wurtzite aluminum nitride, N vacancy complexed with substitutional Si on the Al site, charge 0, C3v symmetry, atom: the defect's Si, with 3 N as neighbours by PBEsol at r²SCAN's lattice => highest local vibrational mode (LVM) frequency with only this atom allowed to move 424 cm-1
cubic diamond (carbon), O substitutional complexed with a B substitutional, charge -2, C1 symmetry, atom: the defect's B, with 1 O and 3 C as neighbours by RPBE at r²SCAN's lattice => highest local vibrational mode (LVM) frequency with only this atom allowed to move 1018 cm-1
4H-SiC (space group P63mc), F on C's site next to Si on C's site, 4H polytype, charge 0, C1 symmetry, atom: the defect's F, with 1 Si as neighbours by HSE06 at r²SCAN's lattice => highest local vibrational mode (LVM) frequency with only this atom allowed to move 603 cm-1
wurtzite gallium(III) nitride (space group P6_3mc, No. 186), substitutional Mn on the Ga site complexed with substitutional B on the Ga site, charge +1, C1 symmetry, atom: the defect's B, with 4 N as neighbours by r²SCAN => highest local vibrational mode (LVM) frequency with only this atom allowed to move 640 cm-1, Einstein wavenumber along the intermediate principal axis (all other atoms fixed) 624 cm-1, ν̃_E (softest axis, all other atoms fixed) 610 cm-1
ferroelectric orthorhombic hafnia, substitutional Ti on the Hf site complexed with substitutional Si on the Hf site, charge -1, C1 symmetry, atom: the defect's Si, with 6 O as neighbours by r²SCAN => highest local vibrational mode (LVM) frequency with only this atom allowed to move 516 cm-1, Einstein wavenumber along the intermediate principal axis (all other atoms fixed) 413 cm-1, ν̃_E (softest axis, all other atoms fixed) 385 cm-1, largest wavenumber from the one-atom partial Hessian (rest of the 96-site supercell frozen, one k-point) 522 cm-1
tetragonal stannous oxide, H interstitial complexed with substitutional K on the Sn site, charge 0, C1 but nearly Cs symmetry, atom: the defect's H, with 1 O as neighbours by r²SCAN (remark: the structure may be metastable in r2SCAN) => highest local vibrational mode (LVM) frequency with only this atom allowed to move 3283 cm-1, Einstein wavenumber along the intermediate principal axis (all other atoms fixed) 1025 cm-1, ν̃_E (softest axis, all other atoms fixed) 768 cm-1
zinc-blende ZnSe (space group F-43m), Al on Zn's site next to N on Se's site, charge 0, C3v symmetry, atom: the defect's Al, with 1 N and 3 Se as neighbours by r²SCAN => highest local vibrational mode (LVM) frequency with only this atom allowed to move 425 cm-1, Einstein wavenumber along the intermediate principal axis (all other atoms fixed) 288 cm-1, ν̃_E (softest axis, all other atoms fixed) 287 cm-1
ordered Hf0.5Zr0.5O2 (space group Pc, No. 7), substitutional C on the O site complexed with substitutional Al on the Hf site, polar orthorhombic phase, Hf and Zr in alternate (001) planes, charge 0, at a 3-fold site of O, C1 symmetry, atom: the defect's Al, with 3 O and 1 C as neighbours by r²SCAN => highest local vibrational mode (LVM) frequency with only this atom allowed to move 576 cm-1, Einstein wavenumber along the intermediate principal axis (all other atoms fixed) 456 cm-1, ν̃_E (softest axis, all other atoms fixed) 335 cm-1
zircon-type hafnium orthosilicate, substitutional P on the Si site complexed with substitutional La on the Hf site, charge -2, C1 symmetry, atom: the defect's P, with 3 O and 1 Si as neighbours by RPBE at r²SCAN's lattice => highest local vibrational mode (LVM) frequency with only this atom allowed to move 725 cm-1